First-principles data

orthorhombic Ir2TaTi3 (space group Cmmm) by r2SCAN => resistivity ρ at 300 K 24.2 μΩ·cm
tetragonal SrCsH2F (space group P4/mmm) by PBEsol => lowest zone-center optical phonon frequency (negative if imaginary) 32.40 cm^-1, mean electronic dielectric constant ε∞ 3.037, mean long-wavelength refractive index 1.743, optical anisotropy Δn (ne − no) -0.016
Na4Br2IClF4 (space group Amm2) by PBEsol+D3 (remark: doubtful: it includes the strain energy of another functional's geometry) => ΔHf -1.87 eV/atom
orthorhombic ZnGeN2 (space group Pna21), +1% uniaxial strain along [100] by PBEsol => lowest zone-center optical phonon frequency (negative if imaginary) 126.1 cm^-1, mean electronic dielectric constant ε∞ 6.084, mean long-wavelength refractive index 2.466 [experimental value: ZnGeN2 (Pna21): refractive index = 2.34 (film, at 632.8 nm, in the basal plane, TM guided mode, assumed to be n_y)]
monoclinic MnHgCdMgO4 (space group Cm) by PBEsol (remark: not the ground state) => volume 14.2 Å3/atom
K4Br2IClF4 (space group Amm2) by PBEsol+D3 (remark: doubtful: it includes the strain energy of another functional's geometry) => ΔHf -1.98 eV/atom
tetragonal ZnAg2 (space group I4/mmm), biaxial ε∥ = +1.2%, (100) plane by HSE12s => calculated bandgap 0.00 eV
trigonal BiSrPO6 (space group P312) by TASK => directional harmonic mean hole mass ⟨1/mh*⟩⁻¹ 4.688 m_0
Cs2Li4Br5Cl (space group I-42m), at 0.5 GPa by HSE06 => ΔV/V -2.578 %
monoclinic Ga3Al2Sb2As3 (space group Cm) by r2SCAN => directional harmonic mean hole mass ⟨1/mh*⟩⁻¹ 0.160 m_0, highest Γ-point phonon frequency of the simulation cell 353.7 cm^-1, mixing enthalpy with respect to Cm Al5Sb2As3 and Cm Ga5Sb2As3 -6.465 meV per atom
tetragonal Cd5S3Se2 (space group I-4m2), ε_[001] = +1%, uniaxial by Stillinger-Weber (force field) (remark: without LO-TO splitting) => top zone-centre optical mode 375 cm^-1
rhombohedral MoSeTe (space group R3m), biaxial ε∥ = +3%, (0001) plane by rev-vdW-DF2 => lattice constant a 3.528 Å, unit-cell parameter c 19.83 Å, crystal density 7.050 g/cm^3, mean nearest-neighbour distance 2.630 Å, smallest first-neighbour distance of molybdenum 2.574 Å, longest center-to-vertex distance in the Mo coordination polyhedron 2.742 Å
triclinic W2O2I3Br5 (space group P1) by r2SCAN (remark: doubtful: it includes the strain energy of another functional's geometry) => ΔHf -1.00 eV/atom
tetragonal GaZn2EuSi (space group I4mm) by TM => magnetic moment 1.37 μB per atom
cubic Sn3Ge5 (space group P-43m) by r2SCAN => crystal density 5.476 g/cm^3, mean nearest-neighbour distance 2.559 Å, lattice constant a 6.020 Å, average distance from the Ge site to its 4 nearest neighbors 2.588 Å
tetragonal GaBP2 (space group P-4m2) by LDA (remark: without LO-TO splitting) => top zone-centre optical mode 688 cm^-1